Computed values

r2SCAN+rVV10 run on O-MoCl4*-bearing amorphous SiO2 surface with 4.1 OH per nm², made by O-H* + MoCl5 → O-MoCl4* + HCl, reaction MoCl4* + H2 → MoHCl3* + HCl, surface cell area 1.45 nm² (remark: not checked against measurements; from a constrained structure, not a true saddle; one patch of a glass that a learned potential made; the precursor's own reaction is doubtful; the slab has a lower form) finished: ETS relative to the separated reactants = 0.84 eV
r2SCAN+rVV10 run on bare Ru(0001), reaction HfCp(NMe2)3 → C11H22HfN3* + H* (by C-H scission; HfCp(NMe2)3 = (cyclopentadienyl)tris(dimethylamido)hafnium) at a full inhibitor layer of C6H6 (bound by C6H6 → C6H6*; 2.5 per nm²), 1.57 nm² cell (remark: not checked against measurements; the inhibitors move aside, over an unknown barrier) finished: ETS relative to the separated reactants = 1.01 eV, reaction barrier from the adsorbed state = 1.83 eV, ΔETS = ETS(with inhibitor) − ETS(without inhibitor), best site on each surface = 4.06 eV
ωB97M-V//r2SCAN+rVV10 run on amorphous Si3N4 film surface with NH2 and NH site densities of 4.3 and 4.3 nm⁻², respectively, reaction N-H* + HfCl4 → N-HfCl3* + HCl at a full inhibitor layer of benzenethiol (bound by PhSH + NH2* → C6H5S* + NH3; 3.4 per nm²), less one molecule per cell,, surface cell area 1.16 nm² (remark: not checked against measurements; its edge-sharing tetrahedra may be unusually reactive; one patch of a glass that a learned potential made; the slab has a lower form) finished: ETS relative to the separated reactants = 0.01 eV, reaction barrier from the adsorbed state = 1.51 eV, ΔETS = ETS(with inhibitor) − ETS(without inhibitor), best site on each surface = 1.34 eV, reaction energy to the adsorbed products, relative to the separated reactants = -0.52 eV, reaction energy between isolated reactants and isolated products = -0.07 eV
rev-vdW-DF2//r2SCAN+rVV10 run on clean W(110), reaction [CH3O3S]* + HfCl4 → Cl* + [CH3O3S]HfCl3* at a full inhibitor layer of methanesulfonic acid (bound by MeSO3H → CH3SO3* + ½ H2; 6.1 per nm²), surface cell area 1.48 nm² (remark: not checked against measurements) finished: ETS relative to the separated reactants = 1.78 eV, reaction barrier from the adsorbed state = 2.71 eV